When TiVNi [P4/nmm] is calculated with r2SCAN meta-GGA, the unscreened plasma energy of free electrons is 3.44 eV, the least unscreened plasma energy over polarisations is 3.09 eV, the lowest plasmon is 15.39 eV, the sunlight absorbed by an opaque piece is 41 %, the daylight through a 10 nm film is 19 % and the width of hyperbolic range is 0.00 eV. We ran r2SCAN meta-GGA on CaIrGaSn [Cmc2_1, #36] and found that its unscreened plasma energy of free electrons is 4.49 eV, its least unscreened plasma energy over polarisations is 3.32 eV, its lowest plasmon is 14.21 eV, its plasmonic quality −ε1/ε2 at 633 nm is 0.22, its sunlight absorbed by an opaque piece is 44 % and its daylight through a 10 nm film is 36 %. We ran r²SCAN+U on Ba2CaFeO6 [Fm-3m, #225] and found that its unscreened plasma energy of free electrons is 1.67 eV, its lowest plasmon is 19.97 eV, its sunlight absorbed by an opaque piece is 79 %, its daylight through a 10 nm film is 72 % and its mean interband ε2 from 800 to 2500 nm is 1.9. When Ac2Ni2Se [R-3m, #166] is calculated with r²SCAN+rVV10, the unscreened plasma energy of free electrons is 2.93 eV, the least unscreened plasma energy over polarisations is 2.82 eV, the lowest plasmon is 11.55 eV, the sunlight absorbed by an opaque piece is 55 %, the daylight through a 10 nm film is 41 % and the width of hyperbolic range is 0.00 eV. When Ho6Mn23 [Fm-3m] is calculated with r2SCAN meta-GGA, the unscreened plasma energy of free electrons is 1.69 eV, the lowest plasmon is 13.76 eV, the plasmonic quality −ε1/ε2 at 633 nm is 0.00, the sunlight absorbed by an opaque piece is 45 %, the daylight through a 10 nm film is 26 % and the mean interband ε2 from 800 to 2500 nm is 35. We ran r2SCAN meta-GGA on Sc4TiAl3 [P4/mmm] and found that its unscreened plasma energy of free electrons is 2.78 eV, its lowest plasmon is 14.22 eV, its plasmonic quality −ε1/ε2 at 633 nm is 0.05, its sunlight absorbed by an opaque piece is 46 %, its daylight through a 10 nm film is 23 % and its width of hyperbolic range is 0.00 eV. We ran r2SCAN meta-GGA on Pd7Pt2Ga2 [Imm2, #44] and found that its unscreened plasma energy of free electrons is 3.34 eV, its least unscreened plasma energy over polarisations is 2.93 eV, its plasmonic quality −ε1/ε2 at 633 nm is 0.50, its sunlight absorbed by an opaque piece is 33 %, its daylight through a 10 nm film is 23 % and its width of hyperbolic range is 0.00 eV. When La6Si2SbTe3 [C2/m, #12] is calculated with r²SCAN+rVV10, the unscreened plasma energy of free electrons is 2.59 eV, the least unscreened plasma energy over polarisations is 2.42 eV, the lowest plasmon is 0.68 eV, the interband onset is 0.67 eV, the width of clear window above plasmon is 0.00 eV and the sunlight absorbed by an opaque piece is 66 %. We ran r2SCAN meta-GGA on Y3PdAl5 [P-62m, #189] and found that its unscreened plasma energy of free electrons is 3.13 eV, its least unscreened plasma energy over polarisations is 3.01 eV, its lowest plasmon is 14.27 eV, its sunlight absorbed by an opaque piece is 46 %, its daylight through a 10 nm film is 21 % and its width of hyperbolic range is 0.00 eV. We ran r2SCAN meta-GGA on Ti4SnSiC2 [P-6m2, #187] and found that its unscreened plasma energy of free electrons is 4.22 eV, its least unscreened plasma energy over polarisations is 2.91 eV, its lowest plasmon is 16.52 eV, its sunlight absorbed by an opaque piece is 47 %, its daylight through a 10 nm film is 24 % and its width of hyperbolic range is 0.00 eV. When Ni2PtCu [Cmmm, #65] is calculated with r2SCAN meta-GGA, the unscreened plasma energy of free electrons is 5.98 eV, the least unscreened plasma energy over polarisations is 5.52 eV, the plasmonic quality −ε1/ε2 at 633 nm is 0.66, the sunlight absorbed by an opaque piece is 28 %, the daylight through a 10 nm film is 24 % and the width of hyperbolic range is 0.00 eV. When NiRuZnGe [Pmmm] is calculated with r2SCAN meta-GGA, the unscreened plasma energy of free electrons is 4.72 eV, the least unscreened plasma energy over polarisations is 3.94 eV, the lowest plasmon is 19.64 eV, the plasmonic quality −ε1/ε2 at 633 nm is 0.09, the sunlight absorbed by an opaque piece is 44 % and the daylight through a 10 nm film is 25 %. We ran r2SCAN meta-GGA on Ba5SrIn3 [P6_3/mcm, #193] and found that its unscreened plasma energy of free electrons is 2.30 eV, its least unscreened plasma energy over polarisations is 2.04 eV, its lowest plasmon is 8.42 eV, its plasmonic quality −ε1/ε2 at 633 nm is 0.27, its sunlight absorbed by an opaque piece is 50 % and its daylight through a 10 nm film is 42 %. When Ca3Au3Zn2 [Cmcm] is calculated with r2SCAN meta-GGA, the unscreened plasma energy of free electrons is 3.89 eV, the least unscreened plasma energy over polarisations is 2.99 eV, the lowest plasmon is 3.95 eV, the width of clear window above plasmon is 0.00 eV, the plasmonic quality −ε1/ε2 at 633 nm is 0.91 and the sunlight absorbed by an opaque piece is 30 %. We ran r2SCAN meta-GGA on Sc4Ir5Ga [P4/mmm, #123] and found that its unscreened plasma energy of free electrons is 2.61 eV, its least unscreened plasma energy over polarisations is 0.99 eV, its lowest plasmon is 13.31 eV, its plasmonic quality −ε1/ε2 at 633 nm is 0.18, its sunlight absorbed by an opaque piece is 41 % and its daylight through a 10 nm film is 31 %. When Y3Ag2Zn7 [R-3m, #166] is calculated with r2SCAN meta-GGA, the unscreened plasma energy of free electrons is 4.58 eV, the least unscreened plasma energy over polarisations is 4.05 eV, the lowest plasmon is 12.03 eV, the plasmonic quality −ε1/ε2 at 633 nm is 1.2, the sunlight absorbed by an opaque piece is 32 % and the daylight through a 10 nm film is 49 %.